1. RuRh2Ga3 (space group P4/mmm): r²SCAN D(E) averaged from about 0.2 eV below to about 0.2 eV above E_F 0.265 states/eV per atom
2. TiMo (space group Pmmn, orthorhombic): GGA-PBEsol cell volume per atom 16 Å³ per atom
3. Ba5Ca(010) surface (space group Amm2, orthorhombic), film thickness 8.5 Å: GGA-PBEsol D(E) averaged from about 0.2 eV below to about 0.2 eV above E_F 1.639 states/eV per atom
4. BaPdZn2 (space group R3m): GGA-PBEsol D(E) averaged from about 0.4 eV below to about 0.4 eV above E_F 0.532 states/eV per atom
5. Bi6TeO12 (space group R-3, rhombohedral): HSE computed largest gap near E_F 3.812 eV, computed energy separation between the highest filled and lowest empty states 3.812 eV
6. BeZn2SeTe2(11-20) surface (space group P3m1, trigonal), film thickness 8.2 Å: GGA-PBEsol E_vac − E_CBM 3.4 eV
7. CsGeTaS5(010) surface (space group P-1, triclinic), film thickness 13.2 Å: r²SCAN computed band gap 1.5 eV [experimental value: bulk CsGeTaS5 (triclinic): band gap = 1.99 eV]
8. ZrTiIr (space group C2/m, monoclinic), Hf incorporated on the Zr sublattice, substitution level 1/12: r²SCAN+SOC (remark: doubtful: it includes the strain energy of another functional's geometry) substitution energy E_sub 0.0 eV